First-principles data

Task: estimate the hybrid DFT (HSE06) result for a (112̄0) slab of rhombohedral Sc₂BiSe (space group R3m) (7.8 Å thick film).
Answer: theoretical bandgap energy 0.25 eV

Task: estimate the optPBE-vdW result for a neutral Pt-on-Ag antisite in HfPt6Ag (space group P4/mmm) (32-atom cell).
Answer: DOS within ~0.4 eV of EF 0.820 states/eV per atom

Q: What does BLYP give for a (110) slab of tetragonal Nb₅S₂ (space group I4/mmm) (4.7 Å thick film) (remark: doubtful: it includes the strain energy of another functional's geometry)?
A: The surface formation energy is 1.07 J/m².

Q: What does r2SCAN+D3(BJ) give for monoclinic SnS₂ (space group C2/m)?
A: The theoretical bandgap energy is 1.71 eV.
When SnS2 (P-3m1) is measured, the band gap is 2.31 eV.

Q: What does PET-OMat-S (machine-learned potential) give for a neutral V_Al center (site 4 of 5) in triclinic MoRuCoAl₉ (space group P1) (36-atom supercell, referenced to the pure elements)?
A: The formation energy E_f is 1.10 eV.

Task: estimate the DFT (PBEsol) result for tetragonal CePdSb₂ (space group P4/nmm).
Answer: DOS within ~0.4 eV of EF 1.921 states/eV per atom

Task: estimate the DFT (r2SCAN) result for a neutral V_Zn center (site 1 of 2) in rhombohedral BaAgZn₂ (space group R3m) (32-atom supercell, referenced to the pure elements).
Answer: formation energy E_f 0.99 eV

Task: estimate the DFT (r2SCAN) result for the (100) surface of CeTiGe (space group P4/nmm) (4.0 Å film) (remark: doubtful: the cell isn't fully relaxed).
Answer: surface formation energy 1.32 J/m²

Q: What does HISS+SOC give for the (001) surface of Li3Ba2NbN4 (space group C2/c) (4.8 Å film)?
A: The electron affinity (EA) is 0.81 eV.

Q: What does EV93 give for cubic EuTl₃ (space group Pm3̄m)?
A: The DOS within ~0.2 eV of EF is 0.724 states/eV per atom, the mean carrier speed at the Fermi energy is 6.147 10⁵ m/s, the spin polarization P close to the Fermi level is 26.12 % and the largest local magnetic moment (spin contribution) is 6.579 μB.

Task: estimate the PET-MAD-S 1.6 (machine-learned potential) result for a neutral V_Se center (site 3 of 4) in monoclinic Ba₂SiSe₅ (space group Cm) (32-atom supercell, referenced to the pure elements).
Answer: formation energy E_f 0.22 eV

Task: estimate the rVV10 result for TaPtSSe3 (space group P3m1).
Answer: DOS within ~0.4 eV of EF 0.371 states/eV per atom